Calculated properties

Q: What does PBEsol give for CoAg2Cu (Ama2, no. 40) (+1% [010] uniaxial strain)?
A: The largest Cu–ligand distance in the first coordination shell is 3.031 Å and the mean transverse strain ε_trans is -0.353 %.

Q: What does PBE give for Ir2PtCuAl4 (Pm, no. 6) (+2% [100] uniaxial strain)?
A: The largest Cu–ligand distance in the first coordination shell is 2.909 Å and the mean transverse strain ε_trans is -0.765 %.

Q: What does PBE give for LiCuInS3 (Imm2, no. 44) (pressure: 6 GPa)?
A: The largest Cu–ligand distance in the first coordination shell is 2.305 Å and the volume strain εV is -8.969 %.

Task: estimate the PBEsol result for Cu2MnSn (Ama2, no. 40) (+1% [100] uniaxial strain) (remark: not the ground state).
Answer: largest Cu–ligand distance in the first coordination shell 2.919 Å and mean transverse strain ε_trans -0.260 %